Formula & Symmetry & Case & Functional & Remark & Result \\
\hline
Sc₃Pd₂Zn & No. 123 & (110)-oriented surface, t_film = 4.7 Å & HSEsol & doubtful & density of electronic states g(E) within roughly 0.2 eV on either side of the Fermi level 0.549 states/eV per atom \\
RuCo₈ & No. 139 & - & r2SCAN & - & net magnetic moment μ 1.78 μB per atom \\
CsAuCdSe₂ & No. 12 & neutral vacancy on the Au sublattice (V_Au), 30 atoms/cell & r2SCAN & doubtful & cell spin magnetic moment 0.436 μB; highest spin moment of any atom 0.108 μB \\
AlIrCo₄ & No. 216 & - & PBEsol & - & net magnetic moment μ 1.12 μB per atom \\
MnP-type platinum silicide & - & Mg incorporated on the Pt sublattice (Mg_Pt), 1/16 substitution & HSE06 & - & density of electronic states g(E) within roughly 0.4 eV on either side of the Fermi level 0.200 states/eV per atom \\
Cd₂Hg₂SSe₃ & No. 156 & (112̄0)-oriented surface, t_film = 10.7 Å & MS-PBEl & - & IP 5.54 eV \\
KNa₂YCl₆ & No. 148 & - & TM & - & volume 28.5 Å³ per atom \\
SrCaF₂ & No. 166 & - & HSE06 & - & bulk modulus K 43 GPa \\
Sc₃Se & No. 63 & (001)-oriented surface, t_film = 4.2 Å & MACE-MPA-0 (machine-learned potential) & - & surface energy per unit area 1.32 J/m² \\
HfZr₃Sb₂As₂ & No. 156 & Zn incorporated on the As sublattice (Zn_As) (next to 6 Zr), 1/8 substitution & r²SCAN+SOC & - & substitutional energy 2.79 eV \\
LaAg₅ & No. 216 & - & HSE06 & - & density of electronic states g(E) within roughly 0.4 eV on either side of the Fermi level 0.428 states/eV per atom \\
MnNi₂Al₃ & No. 123 & (110)-oriented surface, t_film = 4.0 Å & r2SCAN & - & net magnetic moment μ 0.61 μB per atom \\
SrCu3O4 & Cmmm & neutral Cu interstitial, 32-atom cell & HSE06 & doubtful: the moment doesn't fit the electron count, so bands are partly filled on this k-mesh & theoretical largest E_g near the Fermi energy 2.017 eV; theoretical highest occupied to lowest unoccupied eigenvalue gap 0.000 eV; cell spin magnetic moment 4.5 μB; highest spin moment of any atom 0.646 μB \\
Ag₂HgGeSe₂Te₂ & No. 5 & Cd incorporated on the Hg sublattice (Cd_Hg), 1/4 substitution & HSE06 & - & substitutional energy -0.74 eV \\
calcium orthotellurate (Ca₃TeO₆) & No. 14 & H incorporated on the O sublattice (H_O) (site 2 of 3), 1/24 substitution & HSE06 & doubtful: a label or description may not fit the structure that was computed & average nearest-neighbor distance at the doped site 2.254 Å \\
HfZrCSi & P4/mmm & (110) surface, 10.0 Å film & PBEsol & - & E_vac − E_F 4.54 eV \\
In4Al12SnSb15 & Imm2 & - & SCAN+rVV10 & - & theoretical largest E_g near the Fermi energy 0.863 eV; theoretical highest occupied to lowest unoccupied eigenvalue gap 0.000 eV \\
MoRu₄Al₃ & No. 139 & (100)-oriented surface, t_film = 10.6 Å & HISS & - & density of electronic states g(E) within roughly 0.2 eV on either side of the Fermi level 0.316 states/eV per atom \\
In₃Se₂S & No. 12 & - & LDA & - & theoretical largest E_g near the Fermi energy 0.995 eV; theoretical highest occupied to lowest unoccupied eigenvalue gap 0.995 eV \\
CoCu₃Al & No. 107 & - & HSE06 & - & theoretical energy band gap 0.00 eV \\
RbK₃Na₂As₂ & No. 156 & (112̄0)-oriented surface, t_film = 8.0 Å & HSE06 & - & theoretical energy band gap 0.32 eV \\
Hf₃TiBi₄ & No. 59 & - & r²SCAN+D3(BJ) & - & density of electronic states g(E) within roughly 0.4 eV on either side of the Fermi level 0.724 states/eV per atom \\
V5GaAl2 & I4/mmm & - & PBEsol & - & volume 13.6 Å³ per atom \\
Y₂InAlN₄ & No. 6 & neutral vacancy on the N sublattice (V_N) (site 4 of 4), 32-atom cell, chemical potentials of the pure elements & HSE06 & doubtful: it includes the strain energy of another functional's geometry & energy of formation 2.17 eV \\